Computed values

| formula | case | method | ρ_calc [g/cm3] | mean NN distance [Å] | minimum first-shell coordination distance d_min of V [Å] | largest V–ligand distance in the first coordination shell [Å] | strain perpendicular to the (001) plane [%] | observed |
|---|---|---|---|---|---|---|---|---|
| cubic V3Si | (001) in-plane biaxial strain of -1% | PBE | 5.821 | 2.387 | 2.276 | 2.916 | 1.281 | unstrained V3Si (cubic, Pm-3n): density = 5.74 g/cm³ |